{"compound": "monoclinic ZrO2", "space_group": "P21/c", "system": "Rh on Zr's site, charge 0, spin 1/2, about C1 symmetry, nucleus: Zr with 7 O at 2.06 to 2.28 Å, 3.41 Å from the atom with the most spin", "method": "DD-PBE0 on HSE06 geometries", "remark": "hardly checked against measurements for such a metal; the isotropic part is numerically unsure by about 3 MHz; the isotropic part lacks core polarization", "isotropic ⁹¹Zr hyperfine coupling a [MHz]": -5.83}